Computed values

r2SCAN run on Mn3Rh2Se8 [#12] (remark: not the ground state; doubtful: the average over energy may be far from the value at the Fermi level itself, and can even change the other way) finished: N(E) within ~0.4 eV of EF = 0.253 states/eV per atom, spin polarization near EF = 54.86 %